- α-cristobalite SiO2(101) with 4.9 single silanols per nm², band of the rock of CH3 bonded to N (the 3rd highest in wavenumber of 3 such; 2 modes per cell) at the reacting site after the step O-H* + Mo(NtBu)2(NMe2)2 → O-Mo(NtBu)2(NMe2)* + HNMe2, 1.6 nm² cell: rev-vdW-DF2 (remark: not checked against measurements; the product may have lower forms) infrared intensity (per cell, field normal to the surface) 15 km/mol
- H_O (one H on an O site) in amorphous InGaZnO4, one H–Zn bond (1.65 Å) and one H–Ga bond (1.73 Å), first O neighbour of H at 2.48 Å, defect in the 0 charge state: r²SCAN (remark: a learned potential made the glass) Bader charge of H -0.41 e